Calculated properties

[r2SCAN meta-GGA] BaCu2Ge2 (space group I4/mmm): bulk modulus = 68 GPa
[r2SCAN+rVV10] Ba2Sr3CaS6 (space group C2/m): bulk modulus = 52 GPa